Simulation summary

Compound	System	Functional	Remark	Result
the gas-phase dissociation HfCl(OMe)⁺ → Hf(OMe)⁺ + Cl	-	ωB97M-V//ωB97X-D3(BJ)	not checked against measurements	dissociation energy at 0 K 4.38 eV
splitting of CCHCCHC* into CCHC* and CHC* on the (0001) face of ruthenium with preadsorbed oxygen at 9.8 × 10¹⁴ cm⁻²	simulation cell of 1.02 nm² in the surface plane	r2SCAN+rVV10//rev-vdW-DF2	the same calculation in rev-vdW-DF2 missed its lab check on clean surfaces' barriers; the layer rearranges into a higher form than its reference, and a lower one may exist; no saddle was found on the path	energy of the proposed path's top above the adsorbed reactant 1.68 eV; energy of the proposed path's top above the separately adsorbed products 1.12 eV; energy of the proposed path's top less that on the clean surface, both relative to the gas 2.42 eV